BaSn2SrZn2 (P-3m1, #164), neutral zinc on the tin site, simulation box of 24 atoms by r2SCAN+SOC → density of states within about 0.4 eV of the Fermi level 0.342 states/eV per atom
Ga4PtRh (P4/mmm, #123), lead dopant on a gallium site, on 1 of 16 sublattice sites by optB88-vdW → density of states within about 0.4 eV of the Fermi level 0.465 states/eV per atom
Hf7ZrC4S2O2 (Pm) by vdW-DF2 (remark: doubtful: it includes the strain energy of another functional's geometry) → energy of mixing from Zr4C2SO and Hf4C2SO in the R-3m structure -2.682 meV/atom
Ca2CuO3 (dicalcium cuprate) (Immm, #71) by DFT (PBEsol) → density of states within about 0.4 eV of the Fermi level 0.129 states/eV per atom
sodalite-type Mg4N12P6S, calcium dopant on a magnesium site, on 1 of 8 sublattice sites by hybrid DFT (HSE06) → calculated widest gap near the Fermi level 6.193 eV, calculated gap between filled and empty levels 6.193 eV
CsF5Pb2 (I4/mmm, #139), neutral oxygen at an interstitial site, simulation box of 32 atoms by r2SCAN+rVV10 → calculated widest gap near the Fermi level 2.316 eV, calculated gap between filled and empty levels 2.316 eV
AgCu2La8 (C2/m, #12) by hybrid DFT (HSE06) → density of states within about 0.4 eV of the Fermi level 0.827 states/eV per atom
Al9CuMo2 (P312, #149), neutral aluminum-site vacancy (site 3 of 4), simulation box of 36 atoms by PBEsol+DMFT → largest lasting moment of a d shell in the paramagnet 0.364 μB, largest instantaneous moment of a d shell 1.783 μB
CdSn3Te4 (P4/mmm, #123), copper dopant on a tin site (site 1 of 2), on 1 of 12 sublattice sites by DFT (PBEsol) → density of states within about 0.4 eV of the Fermi level 0.294 states/eV per atom
C2InSnY4 (P-6m2, #187), neutral interstitial tin, 32-site supercell, all Δμ = 0 relative to the elemental phases by hybrid DFT (HSE06) (remark: doubtful: it includes the strain energy of another functional's geometry) → defect formation energy -0.72 eV
CNb2Se2 (P-3m1, #164) by HSEsol → calculated band gap 0.00 eV
ISi2Te2 (P-1, #2), nanosheet, 1 layer thick by r2SCAN+D3(BJ) → energy of formation -0.16 eV per atom